Simulation summary

rutile TiO2 with 1 Lu for Ti and 1 Ta for Ti in 8 formula units, lowest arrangement found, stress-free, space group Cm, the ideal rutile cell's axes a ≤ b / DFT-LDA (remark: not checked against measurements; undoped rutile TiO2 comes out much too soft; includes local shifts around the defects) / mean polar off-centring of titanium along the a axis: 0.024 Å / average polar displacement of Ti along b: 0.024 Å / average Ti polar off-centering along c: 0.005 Å
rutile TiO2 with 1 Ti replaced by Ge in a supercell of 8 formula units, (101) film clamped to the lattice of MoO2, space group P1, the ideal rutile cell's axes / r2SCAN+rVV10 (remark: not checked against measurements; undoped rutile TiO2 comes out much too soft; includes local shifts around the defects) / mean polar off-centring of titanium along the a axis: 0.016 Å / average polar displacement of Ti along b: 0.028 Å / average Ti polar off-centering along c: 0.002 Å
perovskite SrTiO3 with 1 Ga for Ti and 1 F for O in 8 formula units, lowest arrangement found, stress-free, space group Pm, pseudocubic axes a ≤ b ≤ c / DFT-LDA (remark: not checked against measurements; omits the quantum motion that keeps real SrTiO3 non-polar; includes local shifts around the defects) / mean polar off-centring of titanium along the a axis: 0.006 Å / average polar displacement of Ti along b: 0.051 Å / average Ti polar off-centering along c: 0.000 Å
TiO2:Y (rutile, 2 Y_Ti + 1 V_O in 8 f.u.), lowest arrangement found, (110) film clamped to the lattice of MoO2, space group C2, the ideal rutile cell's axes a ≤ b / DFT-LDA (remark: not checked against measurements; the rutile cell is partly reconstructed; an anion lies between two sites, so this means little; functionals give different space groups; for one orientation of the dopants; undoped rutile TiO2 comes out much too soft; includes local shifts around the defects) / mean polar off-centring of titanium along the a axis: 0.093 Å / average polar displacement of Ti along b: 0.093 Å / average Ti polar off-centering along c: 0.000 Å / ionic polarization calculated from formal charges: 10.1 μC/cm2
rutile TiO2 with 2 La for Ti and 1 O vacancy in 8 formula units, lowest arrangement found, (001) film at +2% biaxial strain, space group P1, the ideal rutile cell's axes a ≤ b / GGA-PBEsol (remark: not checked against measurements; the rutile cell is partly reconstructed; undoped rutile TiO2 comes out much too soft; includes local shifts around the defects) / mean polar off-centring of titanium along the a axis: 0.040 Å / average polar displacement of Ti along b: 0.045 Å / average Ti polar off-centering along c: 0.013 Å
a (110) superlattice of perovskite SrTiO3 and BaTiO3, 1 and 3 cation planes in turn, stress-free, space group Pm, pseudocubic axes a ≤ b / GGA-PBEsol (remark: not checked against measurements; omits the quantum motion that keeps real SrTiO3 non-polar) / mean polar off-centring of titanium along the a axis: 0.096 Å / average polar displacement of Ti along b: 0.096 Å / average Ti polar off-centering along c: 0.078 Å
Ba-alloyed SrTiO3 perovskite with 1 Ba on the Sr sublattice per 4 formula units, (001) film clamped to the lattice of SrVO3, space group Cmm2, pseudocubic axes a ≤ b / GGA-PBEsol (remark: not checked against measurements; for one orientation of the dopants; omits the quantum motion that keeps real SrTiO3 non-polar; includes local shifts around the defects) / mean polar off-centring of titanium along the a axis: 0.000 Å / average polar displacement of Ti along b: 0.000 Å / average Ti polar off-centering along c: 0.175 Å
Ruddlesden-Popper form of Sr5Ti4O13, (001) film at +0.5% biaxial strain, space group Ccc2, the ideal Ruddlesden-Popper cell's axes a ≤ b / r2SCAN+rVV10 (remark: not checked against measurements; functionals disagree on whether it's polar; its symmetry isn't settled) / mean polar off-centring of titanium along the a axis: 0.022 Å / average polar displacement of Ti along b: 0.022 Å / average Ti polar off-centering along c: 0.000 Å
Ga/Nb-substituted BaTiO3 in the perovskite structure (1 Ti-site Ga and 1 Ti-site Nb per 8 f.u.), lowest arrangement found, stress-free, space group Cm, pseudocubic axes a ≤ b ≤ c / r2SCAN+rVV10 (remark: not checked against measurements; includes local shifts around the defects) / mean polar off-centring of titanium along the a axis: 0.067 Å / average polar displacement of Ti along b: 0.067 Å / average Ti polar off-centering along c: 0.119 Å
rutile TiO2 with 6 Ti replaced by Sn in a supercell of 8 formula units, one quasi-random cell, stress-free, space group Cm, the ideal rutile cell's axes a ≤ b / GGA-PBEsol (remark: not checked against measurements; functionals disagree on whether it's polar; undoped rutile TiO2 comes out much too soft; includes local shifts around the defects) / mean polar off-centring of titanium along the a axis: 0.072 Å / average polar displacement of Ti along b: 0.072 Å / average Ti polar off-centering along c: 0.009 Å / ionic polarization calculated from formal charges: 4.9 μC/cm2
TiO2 in the rutile structure, (100) film strained 25% of the way to the lattice of RuO2, space group Pnn2, the ideal rutile cell's axes / GGA-PBEsol (remark: not checked against measurements; functionals disagree on whether it's polar; undoped rutile TiO2 comes out much too soft) / mean polar off-centring of titanium along the a axis: 0.000 Å / average polar displacement of Ti along b: 0.000 Å / average Ti polar off-centering along c: 0.067 Å
Al-doped rutile TiO2 with 4 Al replacing Ti and 2 O vacancies per 12 formula units, one quasi-random cell, stress-free, space group Pm, the ideal rutile cell's axes a ≤ b / r2SCAN+rVV10 (remark: not checked against measurements; undoped rutile TiO2 comes out much too soft; includes local shifts around the defects) / mean polar off-centring of titanium along the a axis: 0.020 Å / average polar displacement of Ti along b: 0.020 Å / average Ti polar off-centering along c: 0.043 Å / ionic polarization calculated from formal charges: 4.4 μC/cm2
Al-doped rutile TiO2 with 1 Al replacing Ti and 1 interstitial H per 8 formula units, lowest arrangement found, (110) film at 0% biaxial strain, space group P1, the ideal rutile cell's axes a ≤ b / DFT-LDA (remark: not checked against measurements; undoped rutile TiO2 comes out much too soft; includes local shifts around the defects) / mean polar off-centring of titanium along the a axis: 0.029 Å / average polar displacement of Ti along b: 0.008 Å / average Ti polar off-centering along c: 0.046 Å
perovskite SrTiO3 with 2 N for O and 1 O vacancy in 4 formula units, lowest arrangement found, stress-free, space group P1, pseudocubic axes a ≤ b ≤ c / DFT-LDA (remark: not checked against measurements; omits the quantum motion that keeps real SrTiO3 non-polar; includes local shifts around the defects) / mean polar off-centring of titanium along the a axis: 0.001 Å / average polar displacement of Ti along b: 0.068 Å / average Ti polar off-centering along c: 0.017 Å
anatase TiO2 supercell of 8 formula units with 2 P substituting for Ti and 2 N for O, lowest arrangement found, stress-free, space group P21, the ideal anatase cell's axes a ≤ b / r2SCAN+rVV10 (remark: not checked against measurements; includes local shifts around the defects) / mean polar off-centring of titanium along the a axis: 0.018 Å / average polar displacement of Ti along b: 0.018 Å / average Ti polar off-centering along c: 0.000 Å / ionic polarization calculated from formal charges: 22.6 μC/cm2
Sc-doped rutile TiO2 with 1 Sc replacing Ti and 1 interstitial H per 16 formula units, lowest arrangement found, stress-free, space group P1, the ideal rutile cell's axes a ≤ b / r2SCAN+rVV10 (remark: not checked against measurements; the rutile cell can't hold a distortion that may lower it; functionals disagree on how polar it is; undoped rutile TiO2 comes out much too soft; includes local shifts around the defects) / mean polar off-centring of titanium along the a axis: 0.018 Å / average polar displacement of Ti along b: 0.009 Å / average Ti polar off-centering along c: 0.019 Å
rutile-phase TiO2 with 3 scandium substituted for titanium and 1 interstitial scandium for every 12 formula units, lowest arrangement found, stress-free, space group P1, the ideal rutile cell's axes a ≤ b / DFT-LDA (remark: not checked against measurements; the rutile cell can't hold a distortion that may lower it; undoped rutile TiO2 comes out much too soft; includes local shifts around the defects) / mean polar off-centring of titanium along the a axis: 0.004 Å / average polar displacement of Ti along b: 0.024 Å / average Ti polar off-centering along c: 0.037 Å / ionic polarization calculated from formal charges: 8.7 μC/cm2
a (110) superlattice of rutile TiO2 and GeO2, 1 and 1 cation planes in turn, stress-free, space group Pmm2, the ideal rutile cell's axes a ≤ b / GGA-PBEsol (remark: not checked against measurements; functionals disagree on whether it's polar; undoped rutile TiO2 comes out much too soft) / mean polar off-centring of titanium along the a axis: 0.000 Å / average polar displacement of Ti along b: 0.000 Å / average Ti polar off-centering along c: 0.033 Å
anatase TiO2 with 2 Sc for Ti and 1 W for Ti in 8 formula units, lowest arrangement found, stress-free, space group P1, the ideal anatase cell's axes a ≤ b / GGA-PBEsol (remark: not checked against measurements; functionals disagree on whether it's polar; includes local shifts around the defects) / mean polar off-centring of titanium along the a axis: 0.010 Å / average polar displacement of Ti along b: 0.026 Å / average Ti polar off-centering along c: 0.018 Å
TiO2:Al (rutile, 2 Al_Ti + 1 V_O in 8 f.u.), lowest arrangement found, stress-free, space group Cm, the ideal rutile cell's axes a ≤ b / r2SCAN+rVV10 (remark: not checked against measurements; a lower form of the rutile cell exists; undoped rutile TiO2 comes out much too soft; includes local shifts around the defects) / mean polar off-centring of titanium along the a axis: 0.038 Å / average polar displacement of Ti along b: 0.038 Å / average Ti polar off-centering along c: 0.042 Å / ionic polarization calculated from formal charges: 12.4 μC/cm2
(001)-stacked superlattice of perovskite-structured SrTiO3 and BaTiO3, 2 and 2 cation planes in turn, stress-free, space group Cm, pseudocubic axes a ≤ b / DFT-LDA (remark: not checked against measurements; its symmetry isn't settled; omits the quantum motion that keeps real SrTiO3 non-polar) / mean polar off-centring of titanium along the a axis: 0.051 Å / average polar displacement of Ti along b: 0.051 Å / average Ti polar off-centering along c: 0.056 Å
TiO2:Zn (rutile, 1 Zn_Ti + 1 V_O in 16 f.u.), lowest arrangement found, stress-free, space group Cm, the ideal rutile cell's axes a ≤ b / r2SCAN+rVV10 (remark: not checked against measurements; undoped rutile TiO2 comes out much too soft; includes local shifts around the defects) / mean polar off-centring of titanium along the a axis: 0.022 Å / average polar displacement of Ti along b: 0.022 Å / average Ti polar off-centering along c: 0.044 Å
Zr-alloyed SrTiO3 perovskite with 6 Zr on the Ti sublattice per 8 formula units, one quasi-random cell, stress-free, space group P21, pseudocubic axes a ≤ b ≤ c / r2SCAN+rVV10 (remark: not checked against measurements; omits the quantum motion that keeps real SrTiO3 non-polar; includes local shifts around the defects) / mean polar off-centring of titanium along the a axis: 0.000 Å / average polar displacement of Ti along b: 0.000 Å / average Ti polar off-centering along c: 0.138 Å
anatase TiO2 supercell of 8 formula units with 1 Ti replaced by Sc and 1 H added interstitially, lowest arrangement found, stress-free, space group Cm, the ideal anatase cell's axes a ≤ b / GGA-PBEsol (remark: not checked against measurements; includes local shifts around the defects) / mean polar off-centring of titanium along the a axis: 0.026 Å / average polar displacement of Ti along b: 0.000 Å / average Ti polar off-centering along c: 0.010 Å / ionic polarization calculated from formal charges: 2.3 μC/cm2